crystal & system & theory & remark & transition level above valence band of Si0.25Ge0.75 (0/-1) [eV] & transition level below conduction band of Si0.25Ge0.75 (0/-1) [eV] & transition level above valence band of amorphous SiO2 (0/-1) [eV] & transition level below conduction band of amorphous SiO2 (0/-1) [eV] \\
\hline
germanium dangling bond with two Si back-bonds and one Ge back-bond near the SiO₂/Si₀.₂₅Ge₀.₇₅(001) interface, Si₀.₂₅Ge₀.₇₅ relaxed & 0.9 Å into the Si0.25Ge0.75 from interface 1 & hybrid DFT (HSE06) & one site in one model; this method failed its lab check on Si and SiC & 0.22 & 0.61 & 4.57 & 2.90 \\